Calculated properties

tetragonal Ni<sub>5</sub>Co<sub>4</sub>Mo<sub>3</sub> (P4/mmm) by r²SCAN → density of states within about 0.4 eV of the Fermi energy 1.271 states/eV per atom